DFT results

Formula & Symmetry & Method & Volume [Å³ per atom] \\
\hline
Li3Ag2O4 & C2/m & MACE-MPA-0 (machine-learned potential) & 11.4 \\